Calculated properties

formula, case, method, remark, result
Pca2_1 ZrO₂:Y with 6.25% Y on the cation sublattice and 1.56% compensating plus 3.12% uncompensated V_O on the O sublattice, "zero pressure, one Zr₃₀Y₂O₆₁ SQS", r2SCAN+rVV10, not checked against measurements, calculated band gap (counting any defect levels) 1.17 eV
bare Cu(111) versus amorphous SiO2 with 4.1 OH per nm², "initial uptake of (cyclopentadienyl)tris(dimethylamido)hafnium after the inhibitor trichloro(propyl)silane (100 Pa; a layer with a one-molecule gap in each cell wherever it stays), precursor at 10 Pa", transition-state theory on rev-vdW-DF2//r2SCAN+rVV10 (no better than guessing on published processes), "this method missed its lab check on sticking probabilities; first steps on ideal surfaces, not a film's selectivity; one patch of a glass that a learned potential made; the slab has a lower form; this approach missed its lab check on selectivity; uptake on Cu(111) may be too high", log10[uptake rate on Cu(111) / uptake rate on SiO₂] at 150 °C -1.6; log10[uptake rate on Cu(111) / uptake rate on SiO₂] at 250 °C -2.5; log10[uptake rate on Cu(111) / uptake rate on SiO₂] at 350 °C -3.1
freestanding (001)-oriented tetragonal Hf₀.₅Zr₀.₅O₂ (P42/nmc) thin film with a thickness of 6 cation layers, "indexed with a = 3.6 Å, b = 3.6 Å, c = 5.2 Å, Hf and Zr on alternating planes, each surface with 1 × (2 Cl in place of one O) per 26 Å²", LDA on r2SCAN+rVV10 geometries, not checked against measurements, total energy of the corresponding bulk phase relative to the bulk m-phase (P21/c) 84.5 meV per cation
"amorphous mixed oxide of indium, gallium and zinc in the atomic proportions 2:2:1", "Ga atom (bonded to 5 O; 2.78 Å from the defect) at interstitial H (charge -1; as H on metal; nearest metals In at 1.9 Å, In at 2.0 Å, Ga at 2.8 Å, Ga at 3.0 Å and In at 3.3 Å)", LAK on r2SCAN geometries, such values missed their lab check; a learned potential made the glass; usually not the lowest form at this charge, ⁷¹Ga C_Q 14.1 MHz